{"formula": "phosphorus impurity at a Σ13 (431)/[1̄11] symmetric tilt grain boundary in face-centered cubic copper", "case": "1.02 solutes per nm² of boundary", "xc": "DFT-r2SCAN", "remark": "this method missed its lab check", "solute segregation energy from its most stable site in bulk Cu to the most favourable segregation site (negative for exothermic segregation) [eV]": -0.87}